At the r²SCAN level, an interstitial oxygen atom in Ta3Nb2 in #139 shows a binding energy of one added O atom of 4.59 eV, a volume that one added O atom takes up of 6.6 Å³ and a change of the cell's net moment with one O atom added of 0.00 μB.